Calculated properties

Within RPBE//rev-vdW-DF2, the reaction Ir(acac)(CO)2* → Ir(CH3C(O)CC(CH3)O)(CO)2* + H* on Ir(211) precovered with 5.5 H per nm² (1.82 nm² cell, acac: acetylacetonate) (remark: an adsorbed state may be short-lived; the barrier may be far too high, as the path may not begin at the reactant's lowest pose) is found to have an activation energy (Ea) relative to the adsorbed reactant state of 0.64 eV.
Within rev-vdW-DF2, the reaction Rh(C2H4)2(acac)* → Rh(CH3C(O)CHC(CH2)O)(C2H4)2* + H* on Rh(100) (acac: acetylacetonate) (remark: this method missed its lab check) is found to have an activation energy (Ea) relative to the adsorbed reactant state of 0.56 eV and a saddle-point energy with respect to the gaseous reactant of -2.49 eV.
Within optB88-vdW//rev-vdW-DF2, the reaction Ru(CH2CHCHCH2)(PhEt)* → Ru(CH2CHCHCH2)* + PhEt* on Ru(10-15) precovered with 11.8 H per nm² (1.69 nm² cell, PhEt: ethylbenzene) (remark: the same calculation in rev-vdW-DF2 missed its lab check on clean surfaces' barriers; an adsorbate's ring lies on the surface, and has nearly left its metal) is found to have an activation energy (Ea) relative to the adsorbed reactant state of 0.15 eV.
the surface reaction CH3OH_ads → CH2OH_ads + H_ads on Mo(110) with 8.9 × 10¹⁴ cm⁻² of preadsorbed Cl (1.12 nm² cell) was studied in r2SCAN+rVV10//rev-vdW-DF2 (remark: the same calculation in rev-vdW-DF2 missed its lab check on clean surfaces' barriers; the layer rearranges into a higher form than its reference, and a lower one may exist), where its activation energy (Ea) relative to the adsorbed reactant state equals 1.42 eV, its transition-state energy relative to the separately adsorbed products equals 0.53 eV and its saddle-point energy with respect to the gaseous reactant equals 1.18 eV.